Simulation summary

La5Mn3In2 [I213] by DFT-PBE -> largest spin moment on one atom 3.050 μB
Al3 Mn1 [Pm3̄m] by DFT (LDA) -> net moment 0.48 μB per atom
Al2 Ru1 [I4/mmm] by PET-OMat-S (machine-learned potential) -> bulk modulus 167 GPa
Ge1 Si7 [Pmm2], at 3 GPa by Tersoff (force field) -> volume 19.7 Å³ per atom
BaPbHf2O6 [P4/mmm] by PBE0 -> computed band gap 5.45 eV
Cu2 O4 Si1 Zn1 [P3̄m1] by RPBE (remark: doubtful: the run may have ended in a false, metastable or unconverged electronic or spin state) -> density of states within about 0.2 eV of the Fermi level 0.386 states/eV per atom, largest spin moment on one atom 0.000 μB
Mn3Sn [P63/mmc], +1.6% biaxial strain in the (0001) plane by DFT (r2SCAN) -> net moment 2.09 μB per atom
Hf1 O4 Si1 [Fmmm] by DFT (r2SCAN) -> longest distance from Hf to its first shell of neighbours 1.939 Å